Calculated properties

Calculations on Mg2Pd (space group I4/mcm) with PBEsol yield an incompressibility of 65 GPa.

Calculations on ZnSnSb2 (space group I-42d) (+3.6% biaxial strain in the (001) plane) with AM05 yield an average volume per atom of 32.4 Å³/atom.

With QSGW, we obtain for Sn3SeS5 (space group R3) (-2.25% uniaxial strain parallel to [11-20]) a theoretical Eg of 2.42 eV.

Calculations on RuNiSrGe2 (space group I-4m2) (+3% (001) biaxial strain) with HSE06 yield a minimum optical phonon frequency ω_min at the Γ point (imaginary modes negative) of 125.5 cm-1.

Calculations on YRbSTe (space group R3m) with r2SCAN yield a harmonic mean of the directional hole effective masses of 0.452 m₀.

With HISS, we obtain for SnCuScMg (space group F-43m) (with the lattice vectors of MgScPdSn) a theoretical Eg of 0.00 eV.

With GFN1-xTB (tight binding), we obtain for Al2Ga2BP5 (space group R3m) a C44 of 36.88 GPa, a polycrystalline Poisson's ratio ν (Hill average) of 0.289, a HV (empirical estimate) of 5.978 GPa, a speed of sound (longitudinal, polycrystalline) of 6.688 km/s, an aggregate shear-wave velocity VS of 3.641 km/s and a Debye temperature ΘD from the average sound velocity of 445.7 K.

Calculations on Li3PTe4 (space group I-42m) with r2SCAN yield an average volume per atom of 29.8 Å³/atom.